{"formula": "hexagonal TiHf5Te6", "sg": "P-62m, hexagonal", "xc": "r²SCAN-L", "density of states within about 0.4 eV of the Fermi energy [states/eV per atom]": 0.284}
{"formula": "cubic AuYMg2", "sg": "F-43m, cubic", "case": "Sc_Y defect, 1 out of 8", "xc": "MS2", "density of states within about 0.4 eV of the Fermi energy [states/eV per atom]": 0.505}
{"formula": "NbW3S3Se5", "sg": "Cm", "case": "neutral W vacancy (site 1 of 3), 24-atom cell", "xc": "rVV10", "remark": "doubtful: the cell, or its vacuum, may be too small for this result", "density of states within about 0.4 eV of the Fermi energy [states/eV per atom]": 0.487}
{"formula": "trigonal Nb2CSSe", "sg": "P3m1, trigonal", "case": "N_C defect, 1 out of 7", "xc": "r²SCAN+D3(BJ)", "density of states within about 0.4 eV of the Fermi energy [states/eV per atom]": 0.285}
{"formula": "trigonal Mo6Nb2C3N5", "sg": "P3m1, trigonal", "case": "W_Mo defect (site 2 of 6), 16.7% W substitution", "xc": "DFT (LDA)", "density of states within about 0.4 eV of the Fermi energy [states/eV per atom]": 0.327}
{"formula": "trigonal YLa2O3", "sg": "P-3m1, trigonal", "case": "V_La× defect, periodic cell with 24 atoms", "xc": "BEEF-vdW", "density of states within about 0.4 eV of the Fermi energy [states/eV per atom]": 0.421}
{"formula": "tetragonal In3Sc2Sr", "sg": "P4/mmm, tetragonal", "xc": "HISS", "density of states within about 0.4 eV of the Fermi energy [states/eV per atom]": 0.480}
{"formula": "trigonal IrGe4", "sg": "P3_121, trigonal", "case": "Bi_Ge defect (site 2 of 3), 1 out of 24", "xc": "DFT-PBEsol", "density of states within about 0.4 eV of the Fermi energy [states/eV per atom]": 0.228}